PBE0-D3(BJ) gives the gas-phase reaction Cu(nacnac)(vtms) → Cu(nacnac) + SiMe3(vinyl) (nacnac: N,N'-dimethyl-2,4-pentanediiminato, vtms: vinyltrimethylsilane) a closest Cu···C distance to the leaving ligand in the undissociated reactant of 1.967 Å, a max. Cu-C bond length, leaving ligand in reactant of 1.985 Å, a total Wiberg-Mayer bond order to the leaving ligand of 0.78, a Q_Bader(L), L = leaving ligand, reactant geometry of -0.16 e and an unrelaxed electronic dissociation energy of 215 kJ/mol.